First-principles data

ruthenium (Ru) in P6_3/mmc (constant hydrostatic P = 4 GPa, tension ∥ [0001], other σij relaxed, σ and ε referenced to the state under P alone) was studied in PBEsol (remark: not checked against measurements; in r2SCAN an instability sets in before the peak), where its ideal tensile strength (first maximum of the true stress) equals 57.8 GPa and its critical engineering strain εc at peak tensile stress equals 17.5 %.
Rh in Fm-3m (in tension along [110], other stresses relaxed) was studied in PBEsol (remark: the same calculation in r2SCAN missed its lab check), where its ideal tensile strength (first maximum of the true stress) equals 22.3 GPa.